r2SCAN run on PbWO5 [Pm], same cell size and shape as HfWO5 finished: calculated band gap = 1.66 eV
PBEsol run on Bi3AsS3 [R3m] finished: E_f = -0.08 eV per atom
PBE run on ordered Hf0.4Zr0.2Ti0.4N [Cm], under biaxial strain of -2.4% in the (010) plane finished: unit-cell parameter a = 9.706 Å, lattice parameter b = 4.505 Å, unit-cell parameter c = 6.870 Å, calculated density = 9.585 g/cm³, mean NN distance = 2.135 Å, shortest N–X distance (X in the first shell) = 2.107 Å
PET-OMat-S (machine-learned potential) run on TaCoCuAl [P4mm] (remark: without LO-TO splitting) finished: ω_max(Γ) = 316 1/cm
PBE run on CaCl2 [R-3m] (remark: doubtful) finished: direction-averaged hole mass mh (harmonic mean) = 1.160 m0
PBE run on ordered MoS0.5Se1.5 [P3m1] (remark: doubtful: it includes the strain energy of another functional's geometry) finished: E_f = -0.70 eV per atom
GFN1-xTB (tight binding) run on wurtzite AlAs, same cell size and shape as GaAs finished: polycrystalline shear modulus in the Voigt-Reuss-Hill approximation = 25.83 GPa, Hill Young's modulus EH = 61.87 GPa, C11 = 71.04 GPa, C12 = 19.40 GPa, C13 = 9.87 GPa, C33 = 87.04 GPa; vs experiment: unstrained AlAs (F-43m): shear modulus 44 GPa, Young's modulus 116 GPa
r2SCAN run on HfZr3S8 [Pmmm] finished: calculated band gap = 0.00 eV